Calculated properties

Fe8Al2Si (space group C2/m, monoclinic) by r2SCAN -> cell volume per atom 12.0 A^3/atom
BaPdUO6 (space group P-31c, trigonal) by r2SCAN shifted to the HSE06 gap -> long-wavelength refractive index 2.17, clamped-ion dielectric permittivity ε(∞) 4.70, n at 589 nm 2.27, birefringence Δn at long wavelengths 0.199, refractive-index anisotropy at 589 nm 0.242, νd 14
Ta2NiRuSn2 (space group I-42d, tetragonal) by r2SCAN shifted to the HSE06 gap -> calculated absorption onset relative to the band gap 0.62 eV, absorption threshold for vertical transitions at α = 10 μm⁻¹ 1.81 eV, direct absorption coefficient at 589 nm 49 per μm, limiting efficiency of a 0.5-micrometre-thick solar cell based on the direct absorption spectrum 12.9 %
La2Ni4Ge3As (space group P4mm) by r2SCAN -> Bader partial charge averaged over La sites 1.55 e, Bader partial charge averaged over Ni sites -0.26 e, Bader partial charge averaged over Ge sites -0.43 e, Bader partial charge averaged over As sites -0.78 e
Rb5OBr (space group C2/c, monoclinic) by r2SCAN+rVV10 -> mean Rb Bader volume 50.4 Å^3, mean O Bader volume 23.2 Å^3, mean Br Bader volume 56.6 Å^3
Ba6Bi2AsN (space group P21/c, monoclinic) by r2SCAN+rVV10 -> mean Ba Bader volume 32.0 Å^3, mean Bi Bader volume 66.2 Å^3, mean As Bader volume 43.5 Å^3, mean N Bader volume 21.7 Å^3
FeNi5Zn4 (space group P4/mmm) by r2SCAN -> width of the hyperbolic frequency range 0.00 eV, absorptive part ε2 of the interband dielectric function averaged from 800 to 2500 nm 35
CaMn2Ga9 (space group P6/mmm, hexagonal) by r2SCAN -> imaginary part of the interband dielectric function at 0.5 eV 66, imaginary part of the interband dielectric function at 0.75 eV 42, imaginary part of the interband dielectric function at 1 eV 41, imaginary part of the interband dielectric function at 1.25 eV 40, imaginary part of the interband dielectric function at 1.5 eV 29, imaginary part of the interband dielectric function at 2 eV 32
In2GaBr3 (space group Immm, orthorhombic) by r2SCAN with spin–orbit coupling -> spin-splitting energy ΔE (VB) 0.00 meV, valence-band spin-splitting constant 0.00 eV Å, conduction-electron spin splitting 0.00 meV, conduction-band spin-splitting coefficient α 0.00 eV Å
C4H16Fe3N4Se4 (space group C2/c, monoclinic) by r2SCAN+rVV10 -> first-order pressure coefficient of the electronic gap -0.6 meV/GPa, calculated band gap volume deformation potential 0.01 eV, calculated change in the smallest direct energy gap per unit volumetric strain 0.01 eV, fractional change in magnetic moment per fractional change in volume 0.17, inverse volume compressibility 21.9 GPa
BiSbS3 (space group C2/m) by r2SCAN+rVV10 -> mh at 5° to the (100) plane normal 0.32 m_0, hole effective mass along b 0.95 m_0, hole mass 5° off the c-axis 1.3 m_0
Ba5Ga6H2 (space group P-3c1, trigonal) by r2SCAN -> elastic stiffness constant C11 59.5 GPa, elastic stiffness constant C12 26.2 GPa, elastic stiffness constant C13 13.1 GPa, elastic stiffness constant C33 52.9 GPa, elastic stiffness constant C44 13.4 GPa, elastic stiffness constant C14 -1.3 GPa
K4MnRu4(CO3)8·8H2O (space group P-1, triclinic) by r2SCAN+U+rVV10 -> magnetic moment per atom 0.17 μB/atom
C20H20I3N4O2Re (space group P-1, triclinic) by r2SCAN+rVV10 shifted to the HSE06 gap -> long-wavelength refractive index 1.99, clamped-ion dielectric permittivity ε(∞) 3.95, n at 589 nm 2.14, birefringence Δn at long wavelengths 0.375, refractive-index anisotropy at 589 nm 0.520, absorption threshold for vertical transitions at α = 1 μm⁻¹ 2.74 eV
La3Fe (space group Cmcm, orthorhombic) by r2SCAN -> ΔHf 0.16 eV per atom
BaBiBS4 (space group P21/m, monoclinic) by r2SCAN -> closest B–S contact distance 1.92 Å, closest Bi–S contact distance 2.69 Å, closest Ba–S contact distance 3.19 Å